Simulation summary

Task: estimate the DD-PBE0 result for N-doped amorphous In-Ga-O (one N_O, In:Ga = 1:5) (site: O, original bonds: O–Ga 1.80 Å, O–Ga 1.85 Å, O–Ga 1.95 Å) (remark: a learned potential made the glass; not checked against measurements, and a related check on crystals missed; a single hole may be bound too weakly; one site in one model).
Answer: trap depth Ec − Et (+1/0) 2.51 eV, trap depth Ec − Et (0/-1) 1.31 eV, trap level Et − Ev (+1/0) 1.86 eV and trap level Et − Ev (0/-1) 3.07 eV

Task: estimate the HSE06 ΔSCF on r²SCAN geometries result for the nearest metal to an H on metal at an O vacancy holding one H (charge +1) in a-InGaZnO (In:Ga:Zn = 1:2:1) (remark: not checked against measurements; a learned potential made the glass; without the cell's charged background, about 0.2 eV higher per unit of positive charge; some sites include a lasting rearrangement of the glass).
Answer: Ga 2p binding energy minus its mean value in the defect-free film (averaged over 8 Ga sites) -0.01 eV, Ga 2p BE shift vs. the defect-free film's Ga mean (lowest of 8 Ga sites) -0.37 eV and highest Ga 2p core-level shift among 8 Ga sites, relative to the mean Ga 2p binding energy of the defect-free film 0.18 eV

Task: estimate the ωB97M-V//ωB97X-D3(BJ) result for the gas-phase dissociative ionization e⁻ + CCl2 → CCl + Cl⁺ + 2 e⁻.
Answer: thermodynamic energy threshold E_thr at 0 K 16.34 eV

Q: What does transition-state theory on PBEsol with r²SCAN+rVV10's prefactor give for a single Cu adatom on Pd-substituted Ru(0001) (Pd in 1/4 of the top layer) (remark: not checked against measurements; the added element's arrangement is assumed)?
A: The single-path hopping rate in the most favorable direction at 25 °C is 7.3e+06 s⁻¹, the single-path hopping rate in the most favorable direction at 100 °C is 9.1e+07 s⁻¹, the single-path hopping rate in the most favorable direction at 250 °C is 1.6e+09 s⁻¹ and the single-path hopping rate in the most favorable direction at 400 °C is 7.9e+09 s⁻¹.

Task: estimate the LAK on r²SCAN geometries result for an O atom (bonded to 1 In, 1 Ga and 1 Zn; 2.40 Å from the defect) at an O vacancy holding one H (charge -1; as H on metal; the missing O was bonded to 3 In and 1 Ga; nearest metals Ga at 2.0 Å, In at 2.2 Å, In at 2.3 Å, In at 2.7 Å and In at 3.0 Å) in low-density amorphous InGaZnO4 (5.53 g/cm³) (remark: such values missed their lab check; a learned potential made the glass; metals trap two of the electrons, and in HSE06 such forms are almost never as stable as charge +1).
Answer: ¹⁷O quadrupolar coupling constant C_Q 3.45 MHz

Task: estimate the DFT (r2SCAN) result for Fe(i) migration in beta-Ga2O3 [C2/m] (path: the lowest for long-range travel along one line, charge +2) (remark: not checked against measurements).
Answer: migration energy barrier 0.28 eV

Task: estimate the RPBE result for S substituting for Co at the coincidence interface of Si-terminated CoSi2(111) with Si-terminated 3C-SiC(111) (areal solute density 1/1.10 nm⁻², commensurate 9:13 surface cells, θ = 13.9°, ε(SiC) = 1.5%, 1.5%) (remark: not checked against measurements; an idealized interface, with no sites tried inside the SiC).
Answer: E_seg at the most stable segregation site, relative to a substitutional site in bulk CoSi2 (negative if bound) -0.60 eV

Task: estimate the ωB97M-V/SMD//B3LYP-D4 result for the first intermediate in the aqueous cleavage of the Si-O bond of Si(OH)2-O in the ring Si(OH)2O(SiH2O)2 (a cluster model of strained SiO2) by water (helped by H3PO4) (3 further explicit waters, etchant at 1 mol/L, associative path; at this point: adduct).
Answer: Wiberg bond index of the Si–O bond to the leaving group 0.68, q_IAO(central Si) 1.88 e and net atomic charge of the leaving O from IAO population analysis -1.02 e

Task: estimate the rev-vdW-DF2 result for an adlayer of acac on Si-terminated CoSi2(111) (1.49 nm² cell, acac: acetylacetonate) (remark: not checked against measurements; the surface itself rearranges; a forced packing, past saturation).
Answer: adlayer formation energy per adsorbate at 6.1 nm⁻², from CH4(g), H2O(g) and H2(g) 5.86 eV

Task: estimate the DLPNO-CCSD(T)/CBS//B3LYP-D4 plus ωB97M-V/SMD solvation result for the aqueous cleavage of the Si-N bond of Si(OH)3-NH2 (a cluster model of silicon nitride) by HF2⁻ (3 further explicit waters, etchant at 1 mol/L, associative path) (remark: this method missed its lab check).
Answer: ΔG(separated reactants → reactant complex) at 25 °C 15.3 kJ mol⁻¹, ΔG of TS1 for Si-F bond formation at 25 °C with respect to the separate reactants 39.1 kJ mol⁻¹, free energy ΔG of the reaction intermediate referenced to infinitely separated reactants (adduct, 25 °C) -37.4 kJ mol⁻¹, ΔG of TS2 vs. separated reactants (Si–N cleavage, 25 °C) -23.8 kJ mol⁻¹ and Gibbs free energy of the product complex relative to the separated reactants at 25 °C -43.4 kJ mol⁻¹

Task: estimate the optB88-vdW//rev-vdW-DF2 result for splitting of chemisorbed CH2CHC into adsorbed CHCHC and a hydrogen adatom on Al-terminated Al3Ti(110) (remark: not checked against measurements).
Answer: reaction energy with each species adsorbed separately 0.22 eV

Q: What does ωB97M-V/SMD//B3LYP-D4 give for H3PO4-assisted aqueous Si–N bond hydrolysis at Si(NH2)2-NH in the cyclic silicon nitride cluster model Si(NH2)2NH(SiH2NH) (1 M etchant, 3 more waters treated explicitly, associative channel) (remark: this method missed its lab check; probably overstates the barrier, as another protonated group would leave first; another path, with a much lower barrier, may be taken instead; ωB97M-V's Si-N barriers are far below those from measured etch rates)?
A: The ΔG‡(25 °C, largest rise from reactants or any earlier minimum) is 85.6 kJ mol⁻¹ and the log10(k_Eyring/s⁻¹) per bond at 25 °C with 1 mol/L etchant is -2.2.